r2SCAN+rVV10 predicts that rocksalt Al0.75Sc0.25N co-doped with 8.33% Hf on the cation sublattice and 8.33% C on the anion sublattice (fully relaxed Al32Sc12Hf4C4N44 supercell, one special quasi-random structure) has a crystal volume per cation-sublattice site of 19.07 Å^3.